{"compound": "NiFeCaAs2(100) slab", "space_group": "#119", "system": "7.9 Å film", "method": "PBEsol+DMFT", "remark": "not the ground state", "largest persistent d-electron local moment in the paramagnet [Bohr magnetons]": 2.081, "largest instantaneous d-shell moment m_inst [Bohr magnetons]": 2.412}
{"compound": "Al8CoHf2", "space_group": "#123", "system": "neutral aluminum vacancy (site 1 of 3), 33-atom cell, from the pure elements", "method": "PET-MAD-S 1.6 (machine-learned potential)", "energy of formation [eV]": 1.56}
{"compound": "Ag5ZrSc4", "space_group": "#123", "method": "v2-sregTM", "near-Fermi-level density of states (DOS, window half-width ≈ 0.2 eV) [states/eV per atom]": 0.983}
{"compound": "Co4ZrMg", "space_group": "#216", "system": "substitutional tin impurity at the magnesium site, 1 in 4", "method": "r2SCAN", "near-Fermi-level density of states (DOS, window half-width ≈ 0.4 eV) [states/eV per atom]": 0.895, "spin polarization near EF [%]": -48.40, "largest local spin magnetic moment μ_spin [Bohr magnetons]": 1.657}